Q: What does r²SCAN+U give for YCrF6 (Fm-3m)?
A: The elastic shear modulus is 40.5 GPa, the Young's modulus of elasticity is 107 GPa, the ν is 0.31, the crystal density is 3.12 g cm⁻³, the B is 95.9 GPa and the universal anisotropy is 6.6.

Task: estimate the r2SCAN result for Sc2ZrB6 (P6/mmm).
Answer: elastic shear modulus 217 GPa, Young's modulus of elasticity 485 GPa, ν 0.12, crystal density 4.48 g cm⁻³, B 211 GPa and universal anisotropy 0.08

Q: What does r²SCAN+rVV10 give for CuSbAs2 (I-42d)?
A: The elastic shear modulus is 31.3 GPa, the Young's modulus of elasticity is 81.7 GPa, the ν is 0.31, the crystal density is 5.83 g cm⁻³, the B is 69.8 GPa and the universal anisotropy is 0.61.

Q: What does r2SCAN give for cubic YSn3?
A: The elastic shear modulus is 14.2 GPa, the Young's modulus of elasticity is 39.6 GPa, the ν is 0.40, the crystal density is 7.14 g cm⁻³, the B is 63.0 GPa and the universal anisotropy is 3.5.